DFT results

Q: What does rev-vdW-DF2 give for the band of the symmetric N-H stretch of hydrogen-bonded NH2 bonded to Si (6 modes per cell) at the reacting site before the step N-H* + HfCl4 → N-HfCl3* + HCl on β-Si3N4(10-10) with 4.5 NH2/nm² and 4.5 NH/nm² (supercell cross-section 1.3 nm²) (remark: such values missed their lab check in r2SCAN+rVV10)?
A: The intensity-weighted centroid of the harmonic frequencies is 3301 1/cm.